DFT results

According to r2SCAN+rVV10, Hf0.5Zr0.5O2 in the polar orthorhombic Pca2_1 phase (polar-phase (011) in-plane lattice, ε_∥ = -1%, this phase in its lowest-energy epitaxial orientation, single quasirandom Hf16Zr16O64 supercell) has a volume per cation site of 33.13 Å3 and an average biaxial film stress σ_f (compressive negative) of -3.8 GPa.